near-interface N dangling bond back-bonded to two Al and one Ga for Si3N4 on polar Al0.25Ga0.75N faces, 0.8 Å into the Al0.25Ga0.75N from interface 2, the N face, (000-1), of Al0.25Ga0.75N against Si3N4, total charge +1, reaction: N-H + H on an anion → bare N + H2 by HSE (remark: one path at one site in one model; not checked against measurements) => reactant-state energy relative to the separated neutral dangling bond, H2 gas molecule and hole at the top of the Al0.25Ga0.75N valence band -5.99 eV
an N dangling bond (backed by two Al and one Ga) near the interface of SiO2 on the polar faces of Al0.25Ga0.75N, 0.8 Å into the Al0.25Ga0.75N from interface 2, the N face, (000-1), of Al0.25Ga0.75N against SiO2, total charge +1, reaction: N-H + H on an anion → bare N + H2 by HISS (remark: one path at one site in one model; not checked against measurements) => reactant-state energy relative to the separated neutral dangling bond, H2 gas molecule and hole at the top of the Al0.25Ga0.75N valence band -5.51 eV
•N≡Al3 center near the interface of Al2O3 on Al0.25Ga0.75N(0001), 1.1 Å into the Al0.25Ga0.75N from interface 2, the N face, (000-1), of Al0.25Ga0.75N against Al2O3, total charge +1, reaction: among the atoms of N-H + H on an anion, a step that breaks N-H, Al-O and O-H and forms N-H and O-H by r²SCAN (remark: one path at one site in one model; not checked against measurements) => reactant-state energy relative to the separated neutral dangling bond, H2 gas molecule and hole at the top of the Al0.25Ga0.75N valence band -4.38 eV, final-state energy relative to the isolated neutral dangling bond, gas-phase H2 and a hole at the Al0.25Ga0.75N VBM -3.45 eV